DFT results

compound	space group	method	remark	result	expt.
AcCrS3	R-3c	hybrid DFT (HSE06)	-	computed band-gap energy 1.5 eV	-
SrPdPtAs2	I-4m2	r²SCAN+rVV10	-	computed band-gap energy 0.0 eV	-
AgCuZrSe3	Pmma	DFT (r2SCAN)	-	atomic volume 22 A^3/atom	-
Ra2LaNbO6	C2/m	DFT (r2SCAN)	-	atomic volume 17 A^3/atom	-
ordered Hg0.25Zn0.75Se	Pmm2	hybrid DFT (HSE06)	-	atomic volume 25 A^3/atom	-
AlCrO3	R-3	r²SCAN+rVV10, averaged at 300 K	-	avg. m_h* 17.29 m0	-
rhombohedral PbZrO3	R3c	HSE06 with spin-orbit coupling	-	HSE06 valence-band-edge Rashba constant 0.29 eV Å; overall proportion of CBM spin polarization along one axis from HSE06 57 %; offset of the smallest direct gap above the band gap from the HSE06 hybrid functional with spin-orbit interaction 0.00 eV; HSE06 overall share of valence-band-edge spins along a single axis 49 %; ΔE_valley (VBM, HSE06) 0.000 meV	-
CaFe2P2	I4/mmm	DFT (PBEsol)	-	lowest zone-centre optical mode frequency 204 cm-1; maximum zone-center phonon frequency without the nonanalytic correction 427 cm-1; root mean square phonon frequency ω_rms 295 cm-1	-
fluorite-type SrCl2	Fm-3m	DFT (r2SCAN)	-	magnetic moment 0.0 μB per atom	-
Cu3BeP2	P-4m2	DFT (r2SCAN)	-	logarithmic average phonon frequency ω_log 19.1 meV; λ_L (clean limit, r2SCAN) 45 nm; ξ_0 (clean limit, r2SCAN) 1476 nm; r2SCAN product λ⟨ω²⟩ of EPC constant and mean square phonon frequency 311 meV²	-
Rb12Zr6AsF33	P1	DFT (r2SCAN)	without LO-TO splitting	ω_max(Γ) 582 cm-1	-
Y2CI2	R-3m	r²SCAN+rVV10	-	lowest zone-centre optical mode frequency 60 cm-1; maximum zone-center phonon frequency with LO-TO splitting 509 cm-1; average frequency of the IR-active modes 121 cm-1	-
YNi3Be2	P6/mmm	phonons alone in PBEsol, at 300 K	-	300 K mean free path of conduction electrons 10.3 nm	-
zircon-type TaBO4	-	r²SCAN+rVV10	-	density 8.05 g cm⁻³; energy relative to the most stable decomposition products -89 meV per atom; atomization energy per atom 7.33 eV/atom	density 7.86 g/cm³ (behierite)
CsNdNb2O7	P4/mmm	DFT (r2SCAN)	-	formation energy per atom -3.1 eV/atom	-
Pb4TeBr6	Cm	r²SCAN+rVV10	-	density 6.95 g cm⁻³; atomization energy per atom 3.09 eV/atom	-
NaBiP2S6	P21	at 0 K, r²SCAN	-	largest linear electro-optic coefficient at constant strain 16.69 pm/V; clamped n³r along the optimal direction 293.0 pm/V; highest ratio of constant-strain n³r to relative permittivity along the field 8.21 pm/V	-
Nd2TiO2Se3	C222_1	r²SCANh	-	density 5.93 g cm⁻³	-
beta-Ag2Te	P21/c	DFT (r2SCAN)	-	magnetic moment 0.0 μB per atom	-
Li3BiBr3Cl3	P31m	DFT (r2SCAN)	-	formation energy per atom -1.5 eV/atom	-
RbPbCl3	Cmcm	r²SCAN+rVV10	-	formation energy per atom -1.8 eV/atom	-
K2SiSb2	Ibam	r²SCAN+rVV10	-	density 3.28 g cm⁻³; energy relative to the most stable decomposition products 59 meV per atom; atomization energy per atom 2.85 eV/atom	-
Rb2Na2BaP2	P2_1/m	r²SCAN+rVV10	-	formation energy per atom -0.6 eV/atom	-
Tl5Te2I	I4/mcm	r²SCAN+rVV10	-	magnetic moment 0.0 μB per atom	-